Computed values

| Formula | Symmetry | Functional | Result |
|---|---|---|---|
| MgCdHg2S4 | P3m1, no. 156 | PBEsol0 | theoretical smallest direct gap 1.649 eV |
| BaP2O4H4 | Ccce, no. 68 | GW (G0W0@PBEsol) | theoretical band gap 7.49 eV |